Computed values

| compound | space group | case | theory | calculated band gap [eV] | expt. |
|---|---|---|---|---|---|
| Al3GaMgO8Zn | R3m | (0001) in-plane biaxial strain of -0.8% | HSE06@PBE | 5.87 | - |
| Ge5Si3Sn2 | R3m | +2.25% shear deformation between [010] and [001] | WC | 0.00 | - |
| Bi-IV | Cmce | -0.5% biaxial strain in the (001) plane | PBE | 0.00 | Bi (phase not stated): band gap 0.8 eV (monolayer, planar honeycomb bonded to SiC(0001), topologically nontrivial gap) |
| N3NbTaV | P-6 | (0001) in-plane biaxial strain of -1.5% | PBE | 0.00 | - |
| GeO8Si2Zr | P3 | at 4 gigapascals | PBE0@PBE | 7.35 | - |
| LaNaO6Ti2 | Fm-3m | - | LDA | 1.74 | - |
| BaO6PbTi2 | I4mm | - | HSEsol | 3.13 | - |
| CaZnNI | R3m | - | PBE | 0.18 | - |